First-principles data

| crystal | case | theory | remark | polar metal displacement u_armchair at s = 0.88 Å [Å] | polar metal displacement u_armchair at s = 1.04 Å [Å] | polar metal displacement u_armchair at s = 1.16 Å [Å] |
|---|---|---|---|---|---|---|
| Janus monolayer SnSiTe2 of SnS type with Si–Te in the top sublayer and Sn–Te in the bottom sublayer | uniform ferroelectric switching at fixed lattice constants, s = path length over every atom | r2SCAN+rVV10 | not checked against measurements | -0.24 | -0.35 | -0.41 |